{"compound": "BaW2O6", "space_group": "C2/m", "method": "r2SCAN+U", "effective electron mass along a* [m₀]": 2.5, "m_e*[010] [m₀]": 10, "electron effective mass along c [m₀]": 20}